Calculated properties

Formula & Space group & System & Functional & Remark & Result \\
\hline
Sr$_2$Pd$_2$Ag & Immm & - & DFT-HSE06 & without LO-TO splitting & highest-frequency Γ mode without LO–TO splitting 148 1/cm \\
GaGeTe$_3$ & P-31m & - & vdW-DF2 & - & calculated energy band gap 0.00 eV \\
CuGe$_4$Se$_3$Te$_2$ & I4mm & - & DFT-r2SCAN & - & length of lattice vector a 3.995 Å; c-axis length 29.12 Å; density ρ 6.046 g/cm^3; ⟨d$_{NN}$⟩ 2.603 Å; shortest Cu–neighbor distance in the first coordination shell 2.651 Å; longest Cu–X distance (X = first-shell neighbor) 2.840 Å \\
RbKMgSnTe$_4$ & P422 & - & DFT-HSE06 & - & E − E(I222 ordering) 9.732 meV per atom \\
NbMoCdC & P-3m1 & - & PET-OMAD-S (machine-learned potential) & - & K$_0$ 143 GPa \\
NiHgF6 & R-3 & - & DFT-PBEsol & - & enthalpy of formation -1.44 eV/atom \\
In2Si2O7 & C2/m & -1.5% biaxial strain in the (010) plane & DFT-HSE06 & - & conduction-band effective mass 0.38 m_0 \\
C$_4$H$_{12}$Br$_4$FeN & F-43m & - & rVV10 & - & enthalpy of formation -0.38 eV/atom \\
TaRh$_5$ & Cmmm & +1% biaxial strain parallel to (010) & DFT-HSE06 & - & calculated energy band gap 0.00 eV \\
MnAl$_{12}$ & Im-3 & +0.75% biaxial strain parallel to (001) & DFT-r2SCAN & - & DOS within ~0.4 eV of E$_F$ 0.273 states/eV per atom; total energy per atom referenced to zero strain 1.192 meV per atom; direction-averaged in-plane stress σ$_{ip}$ (positive for tension) 1.551 GPa \\
In2SbAs & P-4m2 & -1% uniaxial strain along [110] & DFT-r2SCAN & - & length of lattice vector a 4.481 Å; c-axis length 12.65 Å; density ρ 5.573 g/cm^3; ⟨d$_{NN}$⟩ 2.727 Å; shortest Sb–neighbor distance in the first coordination shell 2.807 Å; longest Sb–X distance (X = first-shell neighbor) 2.810 Å \\
CuAl$_2$PSe$_2$ & I-4m2 & - & DFT-PBEsol & doubtful & mean high-frequency relative permittivity 8.289; long-wavelength index of refraction (isotropic average) 2.879 \\